Relaxed structures from a DFT study of Au on Si's site next to interstitial vanadium (V, which isn't a vacancy) in Si (Fd-3m)

They can include metastable forms and reference structures, such as a clean host or a free molecule. Learned potentials proposed many of the starting structures, and made any amorphous part.

A periodic cell (AuSi215V, charge -1, net moment 3 μB), relaxed in HSE06:
217
Lattice="16.3327 0 0 0 0 16.3327 0 -16.3327 0" pbc="T T T"
Si 0.667 -15.674 0.672
Si 6.12 -15.653 0.678
Si 3.391 -12.94 0.669
Si 8.839 -12.921 0.675
Si 14.269 -12.944 0.672
Si 0.671 -10.22 0.669
Si 6.121 -10.21 0.679
Si 11.569 -10.215 0.68
Si 3.401 -7.49 0.679
Si 8.846 -7.491 0.684
Si 14.29 -7.491 0.678
Si 0.69 -4.772 0.675
Si 6.12 -4.765 0.684
Si 11.567 -4.761 0.682
Si 3.396 -2.042 0.68
Si 8.85 -2.044 0.682
Si 11.497 -15.545 0.752
Si 14.398 -2.114 0.753
Si 4.758 -14.291 2.038
Si 15.656 -14.288 2.022
Si 2.04 -11.571 2.034
Si 7.48 -11.568 2.042
Si 12.94 -11.569 2.04
Si 10.208 -8.855 2.041
Si 15.653 -8.853 2.038
Si 4.763 -8.848 2.04
Si 2.043 -6.13 2.042
Si 7.485 -6.126 2.041
Si 12.927 -6.133 2.041
Si 4.756 -3.403 2.041
Si 10.206 -3.405 2.043
Si 2.042 -0.671 2.04
Si 7.478 -0.684 2.041
Si 10.132 -14.266 2.118
Si 15.677 -3.479 2.118
Si 12.933 -0.678 2.05
Si 3.406 -15.656 3.406
Si 8.809 -15.667 3.441
Si 14.302 -15.641 3.392
Si 0.678 -12.933 3.395
Si 6.121 -12.932 3.4
Si 11.575 -12.921 3.411
Si 3.401 -10.21 3.397
Si 8.846 -10.212 3.404
Si 14.288 -10.205 3.406
Si 0.678 -7.49 3.4
Si 6.124 -7.487 3.402
Si 11.565 -7.491 3.403
Si 3.399 -4.765 3.403
Si 8.845 -4.766 3.404
Si 14.277 -4.802 3.441
Si 0.689 -2.036 3.411
Si 6.12 -2.046 3.403
Si 11.567 -2.044 3.399
Si 2.041 -14.291 4.76
Si 7.468 -14.289 4.781
Si 12.932 -14.295 4.764
Si 4.763 -11.568 4.759
Si 10.208 -11.568 4.769
Si 15.653 -11.57 4.76
Si 2.043 -8.848 4.759
Si 7.486 -8.848 4.764
Si 12.93 -8.847 4.767
Si 4.763 -6.125 4.764
Si 10.208 -6.126 4.764
Si 15.655 -6.143 4.781
Si 2.043 -3.403 4.769
Si 7.485 -3.403 4.764
Si 12.927 -3.402 4.772
Si 4.764 -0.68 4.767
Si 10.208 -0.684 4.772
Si 15.649 -0.679 4.764
Si 6.121 -15.655 6.128
Si 11.571 -15.653 6.129
Si 0.68 -15.65 6.125
Si 3.404 -12.929 6.119
Si 8.849 -12.932 6.129
Si 14.294 -12.931 6.125
Si 0.682 -10.207 6.119
Si 6.125 -10.209 6.124
Si 11.57 -10.21 6.128
Si 3.402 -7.486 6.124
Si 8.847 -7.487 6.126
Si 14.288 -7.49 6.128
Si 0.678 -4.762 6.129
Si 6.124 -4.764 6.126
Si 11.565 -4.765 6.13
Si 3.401 -2.041 6.128
Si 8.846 -2.046 6.13
Si 14.29 -2.039 6.129
Si 4.775 -14.288 7.475
Si 10.211 -14.291 7.491
Si 15.654 -14.29 7.49
Si 2.045 -11.566 7.479
Si 7.49 -11.568 7.486
Si 12.932 -11.571 7.488
Si 4.764 -8.846 7.485
Si 10.209 -8.848 7.487
Si 15.656 -8.836 7.475
Si 2.043 -6.121 7.486
Si 7.486 -6.125 7.486
Si 12.93 -6.128 7.486
Si 4.763 -3.401 7.487
Si 10.208 -3.403 7.493
Si 15.653 -3.4 7.491
Si 2.04 -0.679 7.488
Si 7.483 -0.68 7.486
Si 12.933 -0.678 7.494
Si 8.843 -15.656 8.844
Si 3.426 -15.648 8.823
Si 0.688 -12.923 8.841
Si 6.13 -12.929 8.845
Si 3.404 -10.207 8.846
Si 8.852 -10.21 8.849
Si 14.296 -10.185 8.823
Si 0.682 -7.481 8.845
Si 6.125 -7.486 8.848
Si 11.57 -7.49 8.848
Si 3.401 -4.759 8.849
Si 14.288 -4.768 8.844
Si 6.121 -2.041 8.848
Si 14.294 -15.649 8.857
Si 11.58 -12.94 8.858
Si 8.846 -4.765 8.85
Si 0.671 -2.03 8.858
Si 11.569 -2.042 8.853
Si 2.079 -14.29 10.17
Si 7.489 -14.291 10.208
Si 12.944 -14.29 10.232
Si 4.771 -11.566 10.205
Si 10.215 -11.571 10.21
Si 15.654 -11.532 10.17
Si 2.045 -8.84 10.205
Si 7.49 -8.848 10.206
Si 12.932 -8.85 10.209
Si 4.763 -6.121 10.206
Si 10.208 -6.13 10.206
Si 15.653 -6.122 10.208
Si 2.04 -3.396 10.21
Si 7.48 -3.403 10.206
Si 12.94 -3.401 10.207
Si 4.761 -0.679 10.209
Si 10.209 -0.671 10.207
Si 15.653 -0.667 10.232
Si 0.719 -15.609 11.531
Si 14.334 -12.892 11.531
Si 11.578 -15.674 11.583
Si 6.125 -15.65 11.57
Si 3.409 -12.923 11.561
Si 8.854 -12.933 11.572
Si 0.688 -10.202 11.561
Si 6.13 -10.207 11.568
Si 11.58 -10.22 11.579
Si 3.404 -7.481 11.568
Si 8.849 -7.49 11.571
Si 14.294 -7.486 11.57
Si 0.678 -4.756 11.572
Si 6.121 -4.762 11.571
Si 11.575 -4.772 11.56
Si 3.391 -2.03 11.579
Si 8.839 -2.036 11.56
Si 14.269 -2.033 11.583
Si 15.753 -14.191 12.829
Si 4.76 -14.29 12.928
Si 10.227 -14.288 12.926
Si 7.489 -11.57 12.929
Si 12.944 -11.593 12.929
Si 2.079 -11.532 12.928
Si 10.211 -8.853 12.93
Si 15.654 -8.851 12.928
Si 4.775 -8.836 12.926
Si 2.041 -6.122 12.929
Si 7.468 -6.143 12.927
Si 12.932 -6.125 12.933
Si 10.132 -3.479 12.905
Si 4.758 -3.4 12.93
Si 15.656 -3.384 12.926
Si 2.018 -0.667 12.929
Si 7.486 -0.679 12.933
Si 12.908 -0.703 12.944
Au 14.418 -15.526 14.164
Si 0.719 -12.892 14.248
Si 11.497 -2.114 14.184
Si 3.392 -15.649 14.288
Si 8.857 -15.641 14.28
Si 6.125 -12.931 14.288
Si 11.578 -12.944 14.313
Si 3.426 -10.185 14.286
Si 8.843 -10.205 14.295
Si 14.294 -10.218 14.288
Si 0.68 -7.486 14.288
Si 6.121 -7.49 14.294
Si 11.571 -7.491 14.292
Si 3.406 -4.768 14.295
Si 8.809 -4.802 14.305
Si 14.302 -4.754 14.28
Si 0.667 -2.033 14.313
Si 6.12 -2.039 14.292
Si 2.018 -14.29 15.638
Si 10.209 -11.569 15.642
Si 15.653 -11.593 15.638
Si 12.933 -8.856 15.649
Si 2.042 -3.401 15.642
Si 12.933 -3.411 15.649
Si 4.755 -0.678 15.649
Si 10.199 -0.678 15.649
Si 7.486 -14.295 15.65
Si 12.908 -14.306 15.674
Si 4.761 -11.571 15.65
Si 2.04 -8.85 15.65
Si 7.483 -8.847 15.652
Si 4.764 -6.128 15.652
Si 10.208 -6.133 15.655
Si 15.649 -6.125 15.651
Si 7.478 -3.402 15.655
V 12.914 -0.697 15.668
Si 15.638 -0.703 15.674

A periodic cell (AuSi215V, net moment 2 μB), relaxed in HSE06:
217
Lattice="16.3327 0 0 0 0 16.3327 0 -16.3327 0" pbc="T T T"
Si 0.69 -15.652 0.684
Si 11.565 -15.637 0.69
Au 5.971 -15.499 0.746
Si 3.39 -12.918 0.715
Si 8.854 -12.933 0.662
Si 14.294 -12.93 0.683
Si 0.666 -10.193 0.685
Si 6.125 -10.218 0.684
Si 11.577 -10.202 0.678
Si 3.402 -7.489 0.683
Si 8.845 -7.492 0.68
Si 14.286 -7.481 0.679
Si 0.674 -4.772 0.678
Si 6.109 -4.76 0.69
Si 11.576 -4.771 0.668
Si 8.913 -2.108 0.728
Si 3.405 -2.049 0.663
Si 14.297 -2.04 0.68
Si 10.199 -14.282 2.044
Si 15.657 -14.291 2.042
Si 7.478 -11.588 2.041
Si 12.93 -11.568 2.041
Si 2.02 -11.548 2.044
Si 4.763 -8.852 2.042
Si 10.206 -8.851 2.042
Si 15.641 -8.836 2.044
Si 2.04 -6.125 2.041
Si 7.482 -6.128 2.036
Si 12.93 -6.125 2.044
Si 4.755 -3.394 2.044
Si 15.656 -3.401 2.042
Si 2.06 -0.673 2.041
Si 12.933 -0.677 2.036
Si 7.432 -0.627 2.043
Si 10.252 -3.447 2.101
Si 4.677 -14.205 2.189
Si 8.843 -15.658 3.394
Si 14.292 -15.649 3.402
Si 0.678 -12.926 3.409
Si 11.568 -12.929 3.403
Si 3.399 -10.205 3.409
Si 8.84 -10.217 3.395
Si 14.288 -10.206 3.404
Si 0.678 -7.483 3.404
Si 6.121 -7.487 3.402
Si 11.565 -7.487 3.401
Si 3.401 -4.763 3.403
Si 8.827 -4.777 3.421
Si 14.292 -4.76 3.401
Si 0.69 -2.035 3.395
Si 6.13 -2.038 3.394
Si 11.582 -2.022 3.421
Si 3.359 -15.632 3.454
Si 6.104 -12.887 3.454
Si 2.004 -14.289 4.804
Si 7.478 -14.287 4.761
Si 12.93 -14.289 4.764
Si 10.204 -11.569 4.763
Si 15.649 -11.566 4.765
Si 4.761 -11.532 4.804
Si 2.038 -8.844 4.765
Si 7.485 -8.849 4.762
Si 12.928 -8.845 4.763
Si 4.761 -6.125 4.764
Si 10.209 -6.13 4.768
Si 15.65 -6.123 4.763
Si 2.042 -3.399 4.763
Si 7.474 -3.399 4.771
Si 12.935 -3.404 4.768
Si 4.759 -0.673 4.761
Si 10.204 -0.669 4.771
Si 15.654 -0.68 4.762
Si 0.656 -15.651 6.148
Si 6.122 -15.65 6.124
Si 11.571 -15.648 6.128
Si 3.397 -12.924 6.133
Si 8.845 -12.934 6.123
Si 14.29 -12.928 6.126
Si 0.68 -10.208 6.126
Si 6.123 -10.184 6.148
Si 11.566 -10.207 6.122
Si 3.4 -7.485 6.126
Si 8.844 -7.488 6.124
Si 14.291 -7.486 6.124
Si 0.679 -4.761 6.122
Si 6.12 -4.766 6.128
Si 11.569 -4.764 6.124
Si 3.406 -2.04 6.123
Si 8.845 -2.04 6.124
Si 14.293 -2.039 6.124
Si 4.761 -14.289 7.486
Si 10.209 -14.287 7.487
Si 15.642 -14.287 7.497
Si 2.039 -11.566 7.493
Si 7.485 -11.568 7.485
Si 12.929 -11.565 7.484
Si 4.759 -8.837 7.497
Si 10.208 -8.846 7.484
Si 15.652 -8.847 7.486
Si 2.037 -6.124 7.484
Si 7.484 -6.126 7.484
Si 12.93 -6.125 7.485
Si 4.76 -3.404 7.487
Si 10.208 -3.403 7.481
Si 15.651 -3.403 7.484
Si 2.04 -0.68 7.485
Si 7.483 -0.678 7.484
Si 12.931 -0.679 7.484
Si 3.401 -15.65 8.847
Si 8.847 -15.652 8.844
Si 14.293 -15.654 8.843
Si 6.123 -12.929 8.847
Si 11.573 -12.928 8.845
Si 8.848 -10.207 8.843
Si 14.292 -10.209 8.848
Si 0.681 -7.487 8.848
Si 6.127 -7.488 8.843
Si 11.57 -7.487 8.845
Si 3.4 -4.768 8.845
Si 8.85 -4.765 8.841
Si 14.292 -4.765 8.845
Si 0.679 -2.043 8.843
Si 6.124 -2.042 8.844
Si 11.57 -2.045 8.841
Si 0.68 -12.929 8.853
Si 3.402 -10.208 8.853
Si 2.043 -14.291 10.212
Si 7.486 -14.292 10.204
Si 12.95 -14.285 10.193
Si 4.763 -11.57 10.212
Si 10.213 -11.562 10.202
Si 15.654 -11.568 10.212
Si 2.04 -8.849 10.212
Si 7.486 -8.847 10.203
Si 12.931 -8.847 10.207
Si 4.758 -6.145 10.193
Si 10.208 -6.127 10.204
Si 15.652 -6.126 10.207
Si 2.035 -3.408 10.202
Si 7.487 -3.405 10.2
Si 12.932 -3.403 10.204
Si 4.764 -0.681 10.204
Si 10.21 -0.682 10.2
Si 15.652 -0.681 10.203
Si 11.606 -15.664 11.532
Si 6.136 -4.801 11.532
Si 0.677 -15.655 11.564
Si 6.111 -15.638 11.568
Si 3.405 -12.933 11.577
Si 8.841 -12.916 11.554
Si 14.299 -12.931 11.573
Si 0.683 -10.211 11.575
Si 6.128 -10.205 11.564
Si 11.572 -10.208 11.57
Si 3.403 -7.494 11.573
Si 8.852 -7.493 11.564
Si 14.293 -7.488 11.569
Si 0.68 -4.767 11.57
Si 11.574 -4.769 11.562
Si 3.388 -2.036 11.554
Si 8.854 -2.049 11.567
Si 14.298 -2.047 11.564
Si 4.763 -14.291 12.945
Si 10.282 -14.257 12.851
Si 15.661 -14.291 12.934
Si 2.045 -11.573 12.938
Si 7.482 -11.565 12.928
Si 12.938 -11.565 12.929
Si 4.763 -8.856 12.934
Si 10.209 -8.85 12.931
Si 15.654 -8.849 12.931
Si 2.038 -6.133 12.929
Si 7.485 -6.139 12.924
Si 12.932 -6.127 12.929
Si 4.729 -3.477 12.851
Si 10.214 -3.409 12.923
Si 15.655 -3.404 12.931
Si 2.037 -0.677 12.928
Si 7.483 -0.678 12.904
Si 12.944 -0.68 12.924
Si 8.921 -15.566 14.202
Si 6.038 -2.116 14.202
Si 3.417 -15.679 14.291
Si 14.299 -15.653 14.292
Si 0.697 -12.942 14.304
Si 6.151 -12.945 14.291
Si 11.58 -12.919 14.296
Si 3.414 -10.225 14.304
Si 8.849 -10.211 14.291
Si 14.298 -10.21 14.294
Si 0.682 -7.493 14.294
Si 6.125 -7.494 14.292
Si 11.572 -7.489 14.289
Si 3.391 -4.775 14.296
Si 8.854 -4.774 14.275
Si 14.294 -4.767 14.289
Si 0.684 -2.044 14.291
Si 11.579 -2.049 14.275
Si 7.537 -14.295 15.624
Si 7.481 -3.433 15.638
Si 4.768 -0.732 15.624
Si 10.238 -0.676 15.638
Si 2.069 -14.301 15.665
Si 12.935 -14.292 15.65
Si 4.774 -11.596 15.665
Si 10.214 -11.561 15.659
Si 15.659 -11.573 15.654
Si 2.046 -8.854 15.654
Si 7.484 -8.856 15.654
Si 12.936 -8.846 15.652
Si 4.764 -6.13 15.65
Si 10.205 -6.132 15.65
Si 15.65 -6.131 15.652
Si 2.033 -3.41 15.659
Si 12.937 -3.4 15.65
V 7.51 -0.705 15.666
Si 15.66 -0.679 15.654

A periodic cell (AuSi215V, charge +1, net moment 1 μB), relaxed in HSE06:
217
Lattice="16.3327 0 0 0 0 16.3327 0 -16.3327 0" pbc="T T T"
Si 0.653 -15.644 0.689
Si 6.158 -15.583 0.75
Si 11.586 -15.636 0.697
Si 3.384 -12.931 0.658
Si 8.891 -12.908 0.689
Si 14.287 -12.918 0.685
Si 0.684 -10.207 0.679
Si 6.122 -10.209 0.679
Si 11.573 -10.194 0.685
Si 3.403 -7.483 0.682
Si 8.839 -7.484 0.681
Si 14.293 -7.498 0.681
Si 0.655 -4.783 0.683
Si 11.593 -4.789 0.672
Si 6.104 -4.739 0.683
Si 8.942 -2.106 0.745
Si 3.295 -2.026 0.665
Si 14.292 -2.044 0.683
Si 15.637 -14.283 2.049
Si 2.042 -11.571 2.042
Si 7.488 -11.569 2.035
Si 12.93 -11.559 2.045
Si 4.763 -8.847 2.041
Si 10.201 -8.843 2.043
Si 15.659 -8.849 2.044
Si 2.04 -6.122 2.04
Si 7.474 -6.115 2.032
Si 12.941 -6.14 2.05
Si 4.717 -3.364 2.003
Si 15.646 -3.408 2.047
Si 12.94 -0.682 2.047
Si 4.723 -14.268 2.064
Si 10.227 -14.279 2.053
Si 10.274 -3.462 2.101
Si 1.991 -0.683 2.053
Si 7.529 -0.674 2.084
Si 3.384 -15.674 3.401
Si 8.891 -15.643 3.424
Si 14.287 -15.647 3.414
Si 0.679 -12.93 3.403
Si 6.133 -12.927 3.405
Si 11.579 -12.918 3.415
Si 3.403 -10.209 3.402
Si 8.845 -10.208 3.404
Si 14.296 -10.205 3.405
Si 0.685 -7.486 3.404
Si 6.121 -7.481 3.4
Si 11.566 -7.49 3.405
Si 3.401 -4.755 3.394
Si 8.833 -4.778 3.417
Si 14.293 -4.77 3.409
Si 0.655 -2.044 3.422
Si 6.104 -2.044 3.378
Si 11.593 -2.033 3.427
Si 2.042 -14.291 4.761
Si 7.488 -14.297 4.763
Si 12.93 -14.287 4.774
Si 4.763 -11.567 4.765
Si 10.205 -11.565 4.767
Si 15.655 -11.567 4.765
Si 2.044 -8.848 4.765
Si 7.483 -8.844 4.762
Si 12.931 -8.847 4.765
Si 4.759 -6.12 4.759
Si 10.208 -6.132 4.771
Si 15.657 -6.128 4.766
Si 2.04 -3.401 4.761
Si 7.474 -3.394 4.754
Si 12.941 -3.411 4.779
Si 4.764 -0.68 4.76
Si 10.223 -0.683 4.786
Si 15.641 -0.679 4.778
Si 0.684 -15.653 6.125
Si 6.122 -15.653 6.124
Si 11.573 -15.648 6.138
Si 3.403 -12.931 6.123
Si 8.845 -12.929 6.125
Si 14.296 -12.927 6.128
Si 0.682 -10.207 6.126
Si 6.125 -10.207 6.126
Si 11.57 -10.207 6.126
Si 3.403 -7.485 6.124
Si 8.844 -7.489 6.128
Si 14.292 -7.486 6.125
Si 0.685 -4.765 6.125
Si 6.121 -4.762 6.12
Si 11.566 -4.766 6.128
Si 3.403 -2.043 6.122
Si 8.839 -2.042 6.123
Si 14.293 -2.043 6.137
Si 4.763 -14.291 7.486
Si 10.201 -14.289 7.489
Si 15.659 -14.288 7.483
Si 2.044 -11.568 7.485
Si 7.483 -11.571 7.488
Si 12.931 -11.567 7.485
Si 4.762 -8.847 7.486
Si 10.209 -8.847 7.486
Si 15.653 -8.847 7.486
Si 2.044 -6.126 7.487
Si 7.483 -6.123 7.483
Si 12.931 -6.126 7.486
Si 4.763 -3.403 7.486
Si 10.201 -3.404 7.482
Si 15.659 -3.405 7.488
Si 2.046 -0.68 7.486
Si 7.482 -0.68 7.486
Si 12.932 -0.68 7.486
Si 3.403 -15.65 8.849
Si 8.839 -15.652 8.848
Si 14.293 -15.651 8.834
Si 0.685 -12.929 8.846
Si 11.566 -12.927 8.843
Si 3.403 -10.209 8.848
Si 8.844 -10.205 8.843
Si 14.292 -10.208 8.846
Si 0.682 -7.487 8.846
Si 6.125 -7.487 8.845
Si 11.57 -7.487 8.845
Si 3.403 -4.763 8.848
Si 8.845 -4.765 8.847
Si 14.296 -4.766 8.844
Si 0.684 -2.041 8.846
Si 6.122 -2.041 8.848
Si 11.573 -2.046 8.833
Si 6.121 -12.932 8.851
Si 2.04 -14.292 10.21
Si 7.474 -14.3 10.217
Si 12.941 -14.283 10.193
Si 4.759 -11.574 10.212
Si 10.208 -11.562 10.201
Si 15.657 -11.566 10.205
Si 2.044 -8.846 10.207
Si 7.483 -8.849 10.209
Si 12.931 -8.847 10.206
Si 4.763 -6.126 10.206
Si 10.205 -6.128 10.204
Si 15.655 -6.127 10.206
Si 2.042 -3.403 10.21
Si 7.488 -3.397 10.208
Si 12.93 -3.406 10.197
Si 4.764 -0.681 10.211
Si 10.223 -0.677 10.186
Si 15.641 -0.682 10.193
Si 11.593 -15.66 11.544
Si 0.655 -15.65 11.55
Si 8.891 -2.05 11.547
Si 6.104 -15.65 11.593
Si 3.401 -12.938 11.577
Si 8.832 -12.915 11.554
Si 14.293 -12.924 11.563
Si 0.685 -10.207 11.567
Si 6.121 -10.212 11.571
Si 11.566 -10.204 11.566
Si 3.403 -7.485 11.57
Si 8.845 -7.486 11.568
Si 14.296 -7.489 11.566
Si 0.679 -4.764 11.568
Si 6.133 -4.766 11.566
Si 11.579 -4.776 11.556
Si 3.384 -2.02 11.57
Si 14.288 -2.047 11.557
Si 15.646 -14.286 12.924
Si 10.274 -14.232 12.871
Si 2.04 -11.571 12.931
Si 7.474 -11.579 12.939
Si 12.941 -11.554 12.921
Si 10.201 -8.851 12.928
Si 4.763 -8.847 12.93
Si 15.659 -8.845 12.927
Si 2.042 -6.123 12.929
Si 7.488 -6.125 12.936
Si 12.93 -6.135 12.926
Si 4.723 -3.426 12.907
Si 10.228 -3.414 12.918
Si 15.637 -3.41 12.922
Si 1.992 -0.677 12.918
Si 7.529 -0.687 12.887
Si 12.94 -0.679 12.924
Si 4.717 -14.33 12.969
Si 8.942 -15.587 14.226
Si 6.158 -2.111 14.221
Si 3.296 -15.668 14.307
Si 14.292 -15.65 14.288
Si 6.104 -12.954 14.288
Si 0.655 -12.911 14.288
Si 11.593 -12.905 14.299
Si 3.403 -10.21 14.289
Si 8.839 -10.21 14.291
Si 14.293 -10.196 14.29
Si 0.684 -7.486 14.292
Si 6.122 -7.485 14.292
Si 11.573 -7.499 14.286
Si 3.384 -4.762 14.313
Si 8.891 -4.785 14.282
Si 14.288 -4.775 14.286
Si 11.586 -2.058 14.274
Si 0.653 -2.05 14.282
Si 1.992 -14.279 15.649
Si 10.223 -11.547 15.649
Si 7.529 -3.445 15.646
Si 12.94 -14.285 15.651
Si 7.529 -14.248 15.658
Si 4.764 -11.572 15.652
Si 15.641 -11.555 15.653
Si 2.046 -8.847 15.652
Si 7.482 -8.847 15.652
Si 12.932 -8.847 15.652
Si 4.764 -6.121 15.652
Si 10.223 -6.147 15.655
Si 15.641 -6.139 15.651
Si 1.991 -3.415 15.655
Si 12.94 -3.408 15.653
Au 4.762 -0.681 15.652
V 7.512 -0.68 15.652
Si 10.263 -0.681 15.652
Si 15.643 -0.68 15.652

A periodic cell (AuSi215V, charge +2, net moment 2 μB), relaxed in HSE06:
217
Lattice="16.3327 0 0 0 0 16.3327 0 -16.3327 0" pbc="T T T"
Si 6.128 -15.651 0.677
Si 11.564 -15.652 0.674
Si 0.682 -15.65 0.678
Si 3.403 -12.93 0.68
Si 8.844 -12.93 0.68
Si 14.292 -12.93 0.68
Si 0.682 -10.21 0.682
Si 6.127 -10.208 0.683
Si 11.564 -10.207 0.687
Si 3.412 -7.488 0.682
Si 8.845 -7.486 0.682
Si 14.282 -7.488 0.689
Si 0.685 -4.763 0.68
Si 6.13 -4.763 0.68
Si 11.563 -4.763 0.68
Si 3.412 -2.038 0.678
Si 8.845 -2.041 0.678
Si 14.282 -2.039 0.671
Si 4.767 -14.287 2.037
Si 10.208 -14.287 2.038
Si 15.654 -14.288 2.038
Si 2.044 -11.568 2.042
Si 12.928 -11.571 2.039
Si 4.771 -8.847 2.046
Si 10.203 -8.841 2.05
Si 15.65 -8.849 2.039
Si 2.046 -6.126 2.03
Si 7.488 -6.124 2.044
Si 12.919 -6.123 2.045
Si 4.768 -3.401 2.038
Si 10.206 -3.401 2.04
Si 15.655 -3.395 2.022
Si 2.049 -0.675 2.033
Si 7.487 -0.679 2.039
Si 12.928 -0.676 2.036
Si 7.488 -11.558 2.052
Si 3.405 -15.645 3.396
Si 8.845 -15.647 3.397
Si 14.287 -15.644 3.394
Si 0.682 -12.928 3.4
Si 6.128 -12.927 3.401
Si 11.564 -12.923 3.403
Si 3.409 -10.209 3.401
Si 8.843 -10.181 3.428
Si 14.292 -10.214 3.396
Si 0.693 -7.493 3.387
Si 6.125 -7.475 3.41
Si 11.556 -7.475 3.416
Si 3.391 -4.755 3.387
Si 8.847 -4.758 3.404
Si 14.307 -4.765 3.377
Si 0.677 -2.033 3.382
Si 6.122 -2.035 3.4
Si 11.572 -2.043 3.398
Si 12.915 -8.86 4.75
Si 4.732 -6.127 4.745
Si 15.677 -6.114 4.735
Si 2.029 -3.394 4.743
Si 12.982 -3.383 4.736
Si 15.666 -0.66 4.744
Si 2.049 -14.282 4.758
Si 7.487 -14.289 4.762
Si 12.928 -14.286 4.759
Si 4.771 -11.563 4.762
Si 10.203 -11.56 4.768
Si 15.65 -11.571 4.761
Si 2.042 -8.852 4.757
Si 7.48 -8.804 4.806
Si 10.191 -6.112 4.791
Si 7.47 -3.414 4.759
Si 4.759 -0.675 4.758
Si 10.22 -0.67 4.753
Si 0.677 -15.632 6.116
Si 6.122 -15.65 6.118
Si 11.572 -15.647 6.126
Si 3.412 -12.927 6.121
Si 8.845 -12.928 6.124
Si 14.282 -12.921 6.122
Si 0.693 -10.222 6.117
Si 6.125 -10.199 6.134
Si 11.556 -10.194 6.134
Si 3.392 -7.488 6.122
Si 14.364 -7.548 6.061
Si 0.688 -4.763 6.115
Si 11.632 -4.757 6.077
Si 6.055 -4.733 6.105
Si 3.368 -2.019 6.102
Si 8.811 -2.01 6.093
Si 14.319 -2.024 6.107
Si 8.82 -7.396 6.213
Si 13.039 -6.188 7.421
Si 10.262 -3.318 7.401
Si 4.768 -14.288 7.484
Si 10.206 -14.29 7.484
Si 15.655 -14.272 7.478
Si 2.046 -11.579 7.484
Si 7.488 -11.566 7.486
Si 12.919 -11.564 7.487
Si 4.732 -8.865 7.482
Si 15.676 -8.874 7.495
Si 10.191 -8.819 7.497
Si 2.034 -6.128 7.482
Si 7.307 -6.071 7.538
Si 4.698 -3.383 7.466
Si 15.673 -3.381 7.464
Si 2.029 -0.66 7.477
Si 7.47 -0.676 7.497
Si 12.981 -0.653 7.466
Si 8.847 -15.654 8.841
Si 3.391 -15.637 8.838
Si 14.307 -15.627 8.848
Si 0.685 -12.93 8.846
Si 6.13 -12.93 8.846
Si 11.563 -12.93 8.846
Si 14.307 -10.232 8.844
Si 0.688 -7.495 8.846
Si 3.379 -4.763 8.846
Au 8.862 -4.764 8.846
V 11.611 -4.764 8.847
Si 14.359 -4.763 8.846
Si 0.688 -2.032 8.846
Si 6.055 -2.022 8.816
Si 11.632 -1.994 8.839
Si 3.391 -10.222 8.854
Si 8.847 -10.206 8.851
Si 6.055 -7.504 8.876
Si 11.631 -7.533 8.853
Si 2.046 -14.28 10.209
Si 7.488 -14.294 10.207
Si 12.919 -14.295 10.206
Si 4.768 -11.571 10.208
Si 10.206 -11.569 10.209
Si 15.655 -11.587 10.214
Si 2.029 -8.866 10.216
Si 7.47 -8.851 10.195
Si 12.981 -8.874 10.227
Si 4.698 -6.143 10.226
Si 15.673 -6.145 10.228
Si 7.307 -3.455 10.155
Si 2.034 -3.399 10.211
Si 4.732 -0.662 10.21
Si 10.191 -0.708 10.195
Si 15.677 -0.652 10.197
Si 10.261 -6.21 10.293
Si 13.039 -3.338 10.271
Si 8.82 -2.13 11.479
Si 6.125 -15.66 11.558
Si 11.556 -15.665 11.558
Si 0.693 -15.637 11.576
Si 3.412 -12.932 11.571
Si 8.845 -12.931 11.569
Si 14.282 -12.939 11.571
Si 0.677 -10.227 11.576
Si 6.122 -10.21 11.575
Si 11.572 -10.212 11.566
Si 3.368 -7.507 11.59
Si 8.81 -7.517 11.6
Si 14.319 -7.503 11.586
Si 0.688 -4.763 11.578
Si 6.055 -4.793 11.587
Si 11.631 -4.77 11.616
Si 3.392 -2.039 11.571
Si 14.364 -1.978 11.631
Si 4.771 -14.296 12.93
Si 10.203 -14.299 12.924
Si 15.65 -14.289 12.932
Si 2.049 -11.577 12.935
Si 7.487 -11.57 12.931
Si 12.928 -11.574 12.933
Si 4.759 -8.851 12.934
Si 10.22 -8.857 12.94
Si 15.665 -8.866 12.949
Si 2.029 -6.133 12.949
Si 7.47 -6.112 12.934
Si 4.732 -3.399 12.948
Si 10.191 -3.414 12.902
Si 2.042 -0.674 12.935
Si 7.48 -0.723 12.887
Si 12.915 -0.667 12.943
Si 12.981 -6.144 12.957
Si 15.676 -3.412 12.957
Si 3.409 -15.651 14.292
Si 8.843 -15.678 14.264
Si 14.292 -15.646 14.297
Si 0.682 -12.932 14.293
Si 6.127 -12.932 14.291
Si 11.564 -12.936 14.29
Si 3.405 -10.214 14.297
Si 8.845 -10.213 14.296
Si 14.287 -10.215 14.298
Si 0.677 -7.493 14.31
Si 6.122 -7.492 14.293
Si 11.572 -7.483 14.295
Si 3.391 -4.771 14.305
Si 8.847 -4.768 14.289
Si 14.307 -4.761 14.315
Si 6.125 -2.051 14.282
Si 11.556 -2.051 14.277
Si 0.693 -2.034 14.305
Si 7.488 -14.302 15.641
Si 7.488 -3.403 15.649
Si 12.919 -3.404 15.647
Si 4.771 -0.679 15.646
Si 10.203 -0.685 15.643
Si 2.044 -14.291 15.651
Si 12.928 -14.288 15.654
Si 4.767 -11.572 15.655
Si 10.208 -11.572 15.655
Si 15.654 -11.572 15.655
Si 2.049 -8.852 15.66
Si 12.928 -8.85 15.657
Si 7.487 -8.848 15.654
Si 4.768 -6.125 15.654
Si 10.206 -6.126 15.652
Si 15.655 -6.131 15.671
Si 2.046 -3.401 15.662
Si 15.65 -0.678 15.654
